[Mn(NH3)5(H2O)]³⁺ dissolved in water, OC-6 geometry, quintet
functional: ωB97M-V/SMD//B3LYP-D4 with no outer waters
net atomic charge of manganese from intrinsic atomic orbitals: 1.66 e
mean IAO charge per ammine ligand: 0.25 e
OH2 ligand group charge from intrinsic atomic orbital analysis: 0.08 e
highest IAO charge on any H atom: 0.434 e
atomic spin population of manganese: 4.01